Computed values

HISS run on Sn on Ga's site with added H near the interface of amorphous HfO2 on amorphous InGa3Zn2O8, 1.4 Å into the amorphous InGa3Zn2O8 from interface 1 (remark: one site in one model; shallow levels aren't counted; the passivant doesn't stay bonded at the defect; includes a wider rearrangement of the stack) finished: Fermi-level-independent charge state in the band gap of amorphous InGa3Zn2O8 = 2 e
r2SCAN run on Si replacing Ga near the interface of an amorphous Al2O3 layer on amorphous InGa3Zn2O8, a-InGa3Zn2O8 side of interface 1, d = 2.0 Å (remark: one site in one model; shallow levels aren't counted) finished: Fermi-level-independent charge state in the band gap of amorphous InGa3Zn2O8 = 1 e